Simulation summary

With r²SCAN+rVV10, we obtain for the reaction Ta(NMe2)5 → Ta(NMe2)4* + NMe2* (Ta(NMe2)5 = pentakis(dimethylamido)tantalum) at a full inhibitor layer of aniline (bound by aniline → C6H6N* + ½ H2; 2.0 per nm²) on bare W(110) (1.48 nm² cell) an interatomic distance between the reacting tantalum and nitrogen atoms at the transition state of 3.02 Å and an interatomic distance between the reacting nitrogen and tungsten atoms at the transition state of 2.35 Å.